Computed values

Calculations on tetragonal ZrHg (space group P4/mmm, No. 123) with DFT-r2SCAN yield a lattice constant a of 3.155 Å, a c lattice constant of 4.268 Å, a theoretical density of 11.41 g cm⁻³, a mean distance to the closest neighbouring atom of 3.087 Å and a mean Zr–neighbor distance (12 nearest neighbors) of 3.110 Å. Measurements on it find a = 3.15, c = 4.17 Å (tetragonal, AuCu type).